First-principles data

1. lithium silver chloride LiAg2Cl3 (Cmcm): revTPSS hole effective mass (harmonic mean over directions) 0.720 mₑ, median of the energy distribution of optical transitions 7.972 eV, ΔE vs. I4/mmm order -4.719 meV per atom
2. Al5In2Sb6As (R3m): LAK (remark: doubtful: the gap is so narrow that the bands may be inverted) hole effective mass (harmonic mean over directions) 0.177 mₑ
3. PdS2Br6 (P-1): SCAN+rVV10 (remark: doubtful) hole effective mass (harmonic mean over directions) 1.519 mₑ
4. cesium sodium bromide Cs2Na3Br5 (C2/m): mTASK (remark: doubtful) hole effective mass (harmonic mean over directions) 3.669 mₑ
5. pyrite-type GeN2, -1% biaxial strain in the (001) plane: DFT (PBEsol) hole effective mass (harmonic mean over directions) 0.504 mₑ, E_strained − E_unstrained 3.448 meV per atom, average in-plane normal stress (+ tensile, − compressive) -6.243 GPa
6. magnesium sodium tin sulfide MgNa2SnS4 (I-4), on the lattice of MgNa2SnSe4: DFT-LDA hole effective mass (harmonic mean over directions) 0.732 mₑ
7. Li2RbCsGeO4 (P-1), on the lattice of CsRbLi2SiO4: r2SCAN meta-GGA (remark: doubtful) hole effective mass (harmonic mean over directions) 4.007 mₑ
8. tin platinum oxide SnPtO4 (Cmmm): r²SCAN+D3(BJ) (remark: doubtful: the gap is so narrow that the bands may be inverted) hole effective mass (harmonic mean over directions) 1.524 mₑ
9. AsInPbCl6 (P312), on the lattice of ScInPbCl6: r2SCAN meta-GGA hole effective mass (harmonic mean over directions) 0.597 mₑ
10. Al4NPAs2 (P-4m2): DFT (PBEsol) hole effective mass (harmonic mean over directions) 0.289 mₑ, arithmetic mean of the Voigt and Reuss shear moduli 47.14 GPa, Hill-averaged Young's modulus 120.9 GPa, second-order elastic constant C11 171.9 GPa, second-order elastic constant C12 52.01 GPa
11. C4H6N2O4 (P-1), at 1 GPa: DFT-LDA (remark: doubtful) hole effective mass (harmonic mean over directions) 3.204 mₑ
12. strontium tin iodide Sr2SnI6 (R-3m): r2SCAN meta-GGA hole effective mass (harmonic mean over directions) 1.935 mₑ
13. CdHg2Zn2Te5 (R3m): r2SCAN meta-GGA hole effective mass (harmonic mean over directions) 0.131 mₑ
14. rubidium sodium sulfide Rb3NaS2 (P-4m2): DFT (PBEsol) hole effective mass (harmonic mean over directions) 2.406 mₑ
15. C11H17NS3 (P1): r²SCAN+D3(BJ) (remark: doubtful) hole effective mass (harmonic mean over directions) 4.432 mₑ
16. C6H5FN2 (P-1), at 1.5 GPa: r²SCAN+D4 (remark: doubtful) hole effective mass (harmonic mean over directions) 4.220 mₑ